Computed values

| compound | symmetry | functional | result |
|---|---|---|---|
| TaNbAsN | Cm | PET-MAD-S 1.6 (machine-learned potential) | formation energy per atom -0.81 eV atom⁻¹ |
| ZrFe5B2 | Immm | PET-OMat-S (machine-learned potential) | polycrystalline shear modulus in the Voigt-Reuss-Hill approximation 91.61 GPa; VRH-averaged elastic modulus E 232.7 GPa; VRH Poisson's ratio 0.270; aggregate compressional wave velocity VP 6.286 km/s; isotropic aggregate VS 3.528 km/s; elastic Debye temperature θD 524.7 K |